1. Sc₃Pb [P6₃/mmc, #194]: DFT (PBEsol) density of states within about 0.2 eV of the Fermi level 1.939 states/eV per atom, shear modulus (Hill average) 33.34 GPa, Young's modulus (Hill average) 85.95 GPa, elastic constant C11 101.7 GPa, elastic constant C12 50.67 GPa, elastic constant C13 47.51 GPa
2. hexagonal Gd₂O₃ [P-3m1, #164], shear strain of +2.25% between the [1-100] and [0001] directions: TASK largest spin moment on one atom 6.745 μB